We ran OFR2 on AuAgPd2In [R3m] and found that its density of states within about 0.2 eV of the Fermi level is 0.420 states/eV per atom.
We ran r2SCAN meta-GGA on tetragonal Mo2Ni [No. 140] and found that its density of states within about 0.2 eV of the Fermi level is 0.992 states/eV per atom.
We ran r2SCAN meta-GGA on monoclinic Co4CuPt3 [No. 8] and found that its density of states within about 0.2 eV of the Fermi level is 0.626 states/eV per atom, its spin polarisation near the Fermi level is -56.89 % and its largest spin moment on one atom is 2.060 μB.
We ran r2SCAN meta-GGA on trigonal NbV5 [No. 164] and found that its density of states within about 0.2 eV of the Fermi level is 1.534 states/eV per atom.
When tetragonal Sc4FeZn3 [No. 123] is calculated with DFT (PBEsol), the density of states within about 0.2 eV of the Fermi level is 0.779 states/eV per atom, the shear modulus (Hill average) is 46.36 GPa, the Young's modulus (Hill average) is 119.2 GPa, the elastic constant C11 is 148.4 GPa, the elastic constant C12 is 59.02 GPa and the elastic constant C13 is 75.24 GPa.
When tetragonal LuNiGa5 [No. 123] is calculated with PBEsol+SOC, the density of states within about 0.2 eV of the Fermi level is 0.369 states/eV per atom.
We ran DFT (PBEsol) on cubic ZrNi4Sb [No. 216] (+2.4% biaxial strain in (001), no Poisson relaxation) and found that its density of states within about 0.2 eV of the Fermi level is 0.641 states/eV per atom, its spin polarisation near the Fermi level is -36.45 %, its largest spin moment on one atom is 0.266 μB, its energy relative to the unstrained cell is 17.34 meV/atom and its mean in-plane stress, positive in tension is 8.159 GPa.
When rhombohedral Ag6Cu [No. 148] is calculated with r2SCAN meta-GGA, the density of states within about 0.2 eV of the Fermi level is 0.255 states/eV per atom, the shear modulus (Hill average) is 28.04 GPa, the Young's modulus (Hill average) is 77.48 GPa, the elastic constant C11 is 157.6 GPa, the elastic constant C12 is 88.42 GPa and the elastic constant C13 is 79.40 GPa.